Computed values

According to HSE06, Co on Ga's site in zinc-blende GaAs in F-43m (charge -1, spin 3/2, about Td symmetry, nucleus: As with 4 Ga at 2.45 to 2.46 Å, 10.12 Å from the atom with the most spin, mean of 12 alike) has a quadrupole coupling constant e²qQ/h of ⁷⁵As of -1.75 MHz, an electric field gradient asymmetry parameter of 0.28 and a net spin within the atom's Voronoi cell of 0.002 electrons.